With rev-vdW-DF2, we obtain for subsurface interstitial O under the Ni-terminated δ-Ni2Si(100) surface (axes b < a < c, 1.9 O atoms/nm², most stable site up to 2.15 Å deep) (remark: a whole plane shifted sideways, so it may depend on the slab's size) a vibrational frequency of O in the fixed host (lowest of three modes) of 340 cm⁻¹, a vibrational frequency of O in the fixed host (middle of three modes) of 386 cm⁻¹ and a vibrational frequency of O in the fixed host (highest of three modes) of 485 cm⁻¹.